{"compound": "CsCl-type LaZn", "method": "GGA-PBE", "density of states within about 0.4 eV of the Fermi level [states/eV per atom]": 0.996}
{"compound": "LuNbSe₄", "space_group": "P-6m2", "system": "ε_biaxial = -1%, strain plane (0001)", "method": "r2SCAN+D3(BJ)-ATM", "remark": "doubtful", "density of states within about 0.4 eV of the Fermi level [states/eV per atom]": 0.741}
{"compound": "Zr₃ScN₄", "space_group": "Pm-3m", "method": "RPBE", "density of states within about 0.4 eV of the Fermi level [states/eV per atom]": 0.299}
{"compound": "Mg3Ni20B6", "space_group": "Fm-3m", "method": "r²SCAN", "remark": "doubtful", "density of states within about 0.4 eV of the Fermi level [states/eV per atom]": 0.685}
{"compound": "In4NP2Sb", "space_group": "P-4m2", "method": "r²SCAN", "remark": "doubtful", "density of states within about 0.4 eV of the Fermi level [states/eV per atom]": 0.091}
{"compound": "Nb₂SC MAX phase", "system": "B(C) defect, on 1 of 8 sublattice sites", "method": "GGA-PBE", "density of states within about 0.4 eV of the Fermi level [states/eV per atom]": 0.417}
{"compound": "Ag₂ZnSnO₄", "space_group": "P-3m1", "system": "Mg(Ag) defect, dopant: Mg, 25%", "method": "GGA-PBE", "remark": "doubtful: the average over energy may be far from the value at the Fermi level itself, and can even change the other way", "density of states within about 0.4 eV of the Fermi level [states/eV per atom]": 0.444}
{"compound": "LiB₂C₄", "space_group": "Amm2", "method": "r²SCAN", "density of states within about 0.4 eV of the Fermi level [states/eV per atom]": 0.194}
{"compound": "MoSi₂C₃", "space_group": "P3m1", "system": "V(C)× defect (site 5 of 6), simulation box of 48 atoms", "method": "GGA-PBEsol", "density of states within about 0.4 eV of the Fermi level [states/eV per atom]": 0.261}
{"compound": "HfZrC2", "space_group": "P4/mmm", "system": "B substituting for C (next to 2 Hf and 4 Zr), 1 in 16", "method": "GGA-PBE", "density of states within about 0.4 eV of the Fermi level [states/eV per atom]": 0.171}
{"compound": "WGeSi", "space_group": "C2/m", "system": "Al substituting for Si, 1 in 12", "method": "GGA-PBE", "density of states within about 0.4 eV of the Fermi level [states/eV per atom]": 0.204}
{"compound": "Y₃Hf₃CoHg₂", "space_group": "Amm2", "system": "Co(Hg)× defect, simulation box of 27 atoms", "method": "r²SCAN", "density of states within about 0.4 eV of the Fermi level [states/eV per atom]": 1.048}
{"compound": "CuBiO₃", "space_group": "R-3c", "method": "GGA-PBEsol", "density of states within about 0.4 eV of the Fermi level [states/eV per atom]": 0.628}
{"compound": "LaAl₆", "space_group": "P4/nbm", "method": "r2SCAN+D4", "density of states within about 0.4 eV of the Fermi level [states/eV per atom]": 0.249}
{"compound": "Sn₂S₂SeTe", "space_group": "P1", "system": "Se(Sn)× defect (site 3 of 4), simulation box of 24 atoms", "method": "vdW-DF2", "density of states within about 0.4 eV of the Fermi level [states/eV per atom]": 0.254}
{"compound": "rutile RuO₂", "system": "N(O) defect, on 1 of 16 sublattice sites", "method": "r²SCAN", "density of states within about 0.4 eV of the Fermi level [states/eV per atom]": 0.594}